Task: estimate the r2SCAN+D3(BJ)-ATM+SOC result for Cl_C in Ti3CN2 [P21/m] (1 in 4).
Answer: electronic DOS in a window of about ±0.4 eV centered on the Fermi energy 0.366 states/eV per atom

In the lab, YAlO3 (Pnma) shows a formation enthalpy of -1813.4 kJ/mol (perovskite, 298 K).
Task: estimate the PBEsol result for YAlO3 perovskite.
Answer: heat of formation -3.43 eV atom⁻¹

Task: estimate the SevenNet-l3i5 (machine-learned potential) result for RhPdNiAl [F-43m].
Answer: heat of formation -0.52 eV atom⁻¹

Task: estimate the rev-vdW-DF2 result for the (100) surface of InAl4Sb5 [I-4m2] (4.4 Å film).
Answer: electron affinity χ 3.86 eV

Task: estimate the r2SCAN+rVV10 result for a 2D sheet of As2Se3 [C2/m] (2 layers).
Answer: ionization potential 5.26 eV

Q: What does r²SCAN give for Na_V in orthorhombic perovskite CaVO3 (1 in 8) (remark: doubtful)?
A: The ΔE_sub is 2.83 eV.

Q: What does PBEsol+DMFT give for Ti_Nb⁰ in TiNbF6 [Fm-3m] (32-atom cell)?
A: The largest screened d-shell local moment in the paramagnetic phase is 1.883 μ_B and the maximum short-time (τ = 0) d-shell moment is 2.044 μ_B.

Experiment gives MgBi2O6 (P42/mnm) a band gap of 1.8 eV (approximate, n-type conducting).
Q: What does HSE06 give for Pb substituting for Bi in MgBi2O6 [P42/mnm] (1 in 8)?
A: The theoretical maximum gap around the Fermi energy is 0.953 eV and the theoretical gap between the highest occupied and lowest unoccupied levels is 0.000 eV.